First-principles data

Formula  Space group  Case  Functional  Remark  Result
Cr3GaC  Cmcm  -  DFT-PBEsol  -  density of states N(E) averaged over approximately EF ± 0.4 eV 0.989 states/eV per atom; spin polarisation of the electronic states near the Fermi level 3.08 %; highest spin magnetic moment among all atomic sites 0.381 μB
Pt6Ni5Si  Cmmm  (010) surface, 11.5 Å film  DFT (LDA)  -  density of states N(E) averaged over approximately EF ± 0.2 eV 1.502 states/eV per atom; spin polarisation of the electronic states near the Fermi level -45.08 %; highest spin magnetic moment among all atomic sites 0.691 μB
KSO₄  P-1, No. 2  neutral V_{O} (site 3 of 4), supercell size: 24 atoms  RS-DDH  -  theoretical largest gap near EF 7.919 eV; theoretical energy gap between occupied and unoccupied states 7.919 eV
Cu3Au-type PdCu₃  -  Li_{Cu}, substituted fraction x = 1/24  DFT-PBEsol  -  density of states N(E) averaged over approximately EF ± 0.4 eV 0.389 states/eV per atom
Au₂Ag₃  C2/m, No. 12  (001) face, slab thickness = 9.1 Å  DFT-HSE06  -  density of states N(E) averaged over approximately EF ± 0.2 eV 0.279 states/eV per atom
GdCuOSe  P4/nmm, No. 129  -  DFT-HSE06  -  theoretical electronic band gap 2.56 eV
TiTaNb₂C₃  R3m, No. 160  -  DFT-HSE06  -  theoretical electronic band gap 0.00 eV
Sc₃Pd₁₂Sn  P4/mmm, No. 123  neutral V_{Sc} (site 2 of 2), pure-element reservoirs, 32-atom supercell  rMS-RPBEl  doubtful: it includes the strain energy of another functional's geometry  ΔEf 5.27 eV
Ti2Pd2GaBi  I-42d  -  PET-OMat-S (machine-learned potential)  -  mean atomic volume 19.6 A^3/atom
NbW₃Se₇Te  P3m1, No. 156  neutral V_{Se} (site 3 of 7), supercell size: 48 atoms  PBEsol+DMFT  -  max. long-lived d moment (PM state) 0.236 μB; max. instantaneous d moment 1.711 μB
La₃Ir₂  R-3, No. 148  Y_{La} (14-fold site), substituted fraction x = 1/18  DFT-PBEsol  -  density of states N(E) averaged over approximately EF ± 0.4 eV 0.792 states/eV per atom
DyCuOSe  P4/nmm, No. 129  (101) face, slab thickness = 3.5 Å  DFT-PBEsol  not the ground state; doubtful: differences from other cells or methods may come from unequal k-meshes, smearings or other settings  highest spin magnetic moment among all atomic sites 4.656 μB